First-principles data

[HSE06-D3(BJ)//r2SCAN+rVV10 with a ωB97M-V cluster correction] amorphous SiO2 with 4.1 OH per nm², etch step (*O)2SiF2 + Cl2(g) → (*O)SiClF2 + *OCl (Cl2 breaking the Si-O back bond; once the site has reacted with 1 HF), at the Si that starts bonded to F at 1.57, F at 1.58, O at 1.61 and O at 1.61 Å, whose 1.61 Å bond breaks, 1.45 nm² cell (remark: r2SCAN+rVV10 missed its lab check on barriers; a lower path may exist; one patch of a glass that a learned potential made; one site of one small amorphous model; the surface is metastable, as it has a lower form): activation energy from the adsorbed state = 3.48 eV, ΔETS vs. isolated reactants = 3.14 eV, reverse activation barrier = 2.19 eV, overall reaction barrier, taken as the greatest climb from any state to one after it = 3.48 eV
[HISS] threefold-coordinated Si atom (C_3≡Si•) near the interface of SiO2 on polar 4H-SiC faces, 0.8 Å into the 4H-SiC from interface 1, the Si face, (0001), of 4H-SiC against SiO2, total charge +1, reaction: Si-H + H on an anion → bare Si + H2 (remark: one path at one site in one model; the H2 is bound to the site; the same calculation in HSE06 missed its lab check): energy of the initial state relative to the neutral dangling bond alone, H2 in the gas and a hole at the valence edge of 4H-SiC = -2.40 eV, energy of the transition state relative to the neutral dangling bond alone, H2 in the gas and a hole at the valence edge of 4H-SiC = -1.35 eV, energy of the final state relative to the neutral dangling bond alone, H2 in the gas and a hole at the valence edge of 4H-SiC = -1.76 eV
[ωB97M-V//ωB97X-D3(BJ)] gaseous Se(NMe2)2, name: bis(dimethylamido)selenium (remark: not checked against measurements): vertical ionization energy = 8.08 eV, AIE = 7.26 eV
[HSE06 on r2SCAN+rVV10 geometries] Y-doped polar orthorhombic (Pca2_1) ZrO2 with Y on 6.25% of cation sites, compensating vacancies on 1.56% and uncompensated vacancies on 3.12% of the O sites, zero external stress, single Zr30Y2O61 SQS cell, concerted ferroelectric switching via tetragonal geometry (remark: not checked against measurements): ferroelectric switching barrier = 46.1 meV per formula unit
[HSE06 hybrid DFT] wurtzite GaN (P63mc), interstitial Li, in the lowest form on its migration path (remark: not checked against measurements): relaxation volume for q = +1, EF at the VBM = 5.0 Å3, relaxation volume at charge +1, Fermi level at the bottom of the conduction band = 11.1 Å3
[r2SCAN + T-matrix and Boltzmann transport] 4H-SiC (P63mc), point defect Ni_{C}, 4H, C(k) site, q = +2, off-center Ni (vacancy-interstitial-like), no phonon-carrier scattering, orientational average (remark: this method missed its lab check on dopants that give free carriers; the defect's scattering is probably a little low): lattice thermal conductivity (LTC) with 1 × 10^17 defects/cm^3 at T = 300 K = 426 W m⁻¹ K⁻¹, lattice thermal conductivity (LTC) with 1 × 10^18 defects/cm^3 at T = 300 K = 402 W m⁻¹ K⁻¹, phononic thermal conductivity at 300 K with 1 × 10¹⁹ defects per cubic centimetre = 295 W m⁻¹ K⁻¹, κL at 300 K with 1 × 10²⁰ defects/cm³ = 135 W m⁻¹ K⁻¹
[PBEsol + Landauer transport] the hcp Re(0001) / bcc Mo(110) junction, listed from the bottom up, matched at 15:14 surface cells, strained by up to 0.7%, each crystal's close-packed rows turned from the last one's by 11° (remark: the same calculation in r2SCAN missed its lab check; an idealized interface): AR = 0.768 fΩ m², mean probability of electron backscattering into the lower Re for incidence from that side = 57.2 %, mean electron reflection probability for incidence from the upper Mo = 44.6 %, G/A (Landauer) = 0.6628 ×10¹⁵ S/m²
[r2SCAN meta-GGA] B2 RuAl (Pm-3m), Co on Al's site (remark: not checked against measurements): relaxation volume ΔV_rel = -1.1 Å3, local moment of the impurity atom = 2.2 μB, change in total magnetic moment due to the defect = 4.2 μB, rate of change of formation energy with (001) in-plane biaxial tensile strain = 16 meV/%, strain derivative of the defect formation energy under uniaxial tension along [100] = 5 meV/%